DFT results

Calculations on Cu substituting for Zn (CuZn) in La1 Pt4 Zn1 (Cmmm) (1 in 6) with vdW-DF3-opt2 yield a N(E) within ~0.4 eV of E$_{F}$ of 0.456 states/eV per atom.

Calculations on Nb substituting for Zr (site 1 of 2) in Zr4ZnGaC2 (P-6m2) (1 in 16) with HSE06 hybrid DFT yield a N(E) within ~0.4 eV of E$_{F}$ of 0.402 states/eV per atom.

With r2SCAN meta-GGA, we obtain for In1 La1 O1 (P4/nmm) a N(E) within ~0.4 eV of E$_{F}$ of 0.419 states/eV per atom.

Calculations on Mo2 S5 Se3 Ti2 (P3m1) with rev-vdW-DF2 yield a N(E) within ~0.4 eV of E$_{F}$ of 0.301 states/eV per atom.

Calculations on B2 Ta1 V1 (Pm) with r2SCAN meta-GGA yield a N(E) within ~0.4 eV of E$_{F}$ of 0.266 states/eV per atom and a TaB–VB mixing energy (Cmcm endmembers as reference) of 29.60 meV per atom.

Calculations on Ag substituting for Ir in Ca2La2Ir (P2/m) (1 in 6) with HSE06 hybrid DFT yield a N(E) within ~0.4 eV of E$_{F}$ of 0.843 states/eV per atom.

Calculations on a neutral Sc antisite on the Cr site (ScCr) in Cr4 Sc1 W1 (F$\bar{4}$3m) (24-atom cell) with r2SCAN+rVV10 yield a N(E) within ~0.4 eV of E$_{F}$ of 0.564 states/eV per atom.

Calculations on TiMo2Al8 (Cm) with r2SCAN meta-GGA yield a N(E) within ~0.4 eV of E$_{F}$ of 0.404 states/eV per atom.

With HSE06 hybrid DFT, we obtain for Cd substituting for Au (CdAu) in purple plague (AuAl$_{2}$) (1 in 8) a N(E) within ~0.4 eV of E$_{F}$ of 0.239 states/eV per atom.

With HSE06 hybrid DFT, we obtain for Pt substituting for Ni in MnNiN2 (I-42d) (1 in 8) (remark: doubtful: the cells may differ in a second way, such as a distortion that only some of them made, so their differences needn't come from the stated change) a N(E) within ~0.4 eV of E$_{F}$ of 0.392 states/eV per atom.

With HSE06 hybrid DFT, we obtain for Ga substituting for Al (GaAl) (12-fold site) in Al3 C1 (R$\bar{3}$m) (1 in 21) a N(E) within ~0.4 eV of E$_{F}$ of 0.210 states/eV per atom.

With vdW-DF-C09, we obtain for Fe1 Nb3 Zr2 (R$\bar{3}$m) a N(E) within ~0.4 eV of E$_{F}$ of 0.950 states/eV per atom.

Calculations on a neutral missing Ti atom (VTi) in Cr1 Hf1 N3 Ti1 (P3m1) (24-atom cell) with LAK (remark: not the ground state) yield a N(E) within ~0.4 eV of E$_{F}$ of 0.203 states/eV per atom, an electron spin polarization in an energy window around E$_{F}$ of -5.51 %, a total spin magnetic moment of the cell of 10.98 Bohr magnetons and a maximum local spin moment of 2.768 Bohr magnetons.

With DFT (PBEsol), we obtain for a neutral Pd vacancy in Pd6AuSn12 (R-3) (38-atom cell) a N(E) within ~0.4 eV of E$_{F}$ of 0.471 states/eV per atom.

Calculations on neutral interstitial Nb (Nb$_{\mathrm{i}}$) in C5 Nb1 Si2 Ti2 (P3m1) (30-atom cell) with DFT (PBEsol) (remark: doubtful: the cells may differ in a second way, such as a distortion that only some of them made, so their differences needn't come from the stated change) yield a N(E) within ~0.4 eV of E$_{F}$ of 0.221 states/eV per atom.

With HSE06 hybrid DFT, we obtain for S substituting for Se (SSe) (site 1 of 2) in As3 P1 Sc8 Se4 (R$\bar{3}$m) (1 in 8) a N(E) within ~0.4 eV of E$_{F}$ of 0.328 states/eV per atom.

Calculations on ordered TaAs$_{1.5}$P$_{0.5}$ (C2/m) with HSE06 hybrid DFT yield a N(E) within ~0.4 eV of E$_{F}$ of 0.079 states/eV per atom.

With DFT (PBEsol), we obtain for a neutral N interstitial defect (N$_{\mathrm{i}}$) in Ba4 In6 Sr1 (P$\bar{6}$m2) (33-atom cell) a N(E) within ~0.4 eV of E$_{F}$ of 0.650 states/eV per atom.

With DFT-LDA, we obtain for Zr substituting for Ta (ZrTa) in Ge1 Ta1 Ti1 (I4/mmm) (1 in 10) a N(E) within ~0.4 eV of E$_{F}$ of 0.674 states/eV per atom.

Calculations on a neutral missing Sc atom (VSc) in Al2 N1 Sc6 (Fm$\bar{3}$m) (36-atom cell) with DFT (PBEsol) yield a N(E) within ~0.4 eV of E$_{F}$ of 0.809 states/eV per atom.

Calculations on Fe5 Sn7 (I4mm) with DFT-LDA yield a N(E) within ~0.4 eV of E$_{F}$ of 0.760 states/eV per atom, an electron spin polarization in an energy window around E$_{F}$ of -28.92 % and a maximum local spin moment of 2.368 Bohr magnetons.

Calculations on Pb substituting for In in In3Te4 (P-43m) (1 in 12) with DFT (PBEsol) yield a N(E) within ~0.4 eV of E$_{F}$ of 0.437 states/eV per atom.

With DFT (PBEsol), we obtain for Sn4 Ti7 (R$\bar{3}$m) a N(E) within ~0.4 eV of E$_{F}$ of 1.025 states/eV per atom, an arithmetic mean of the Voigt and Reuss shear moduli of 36.82 GPa, a VRH Young's modulus of 99.89 GPa, an elastic constant C$_{11}$ of 181.2 GPa, an elastic constant C$_{12}$ of 86.09 GPa and an elastic constant C$_{13}$ of 64.83 GPa.

Calculations on Pd8 Sb1 Zn2 (C2/m) with optPBE-vdW yield a N(E) within ~0.4 eV of E$_{F}$ of 0.471 states/eV per atom.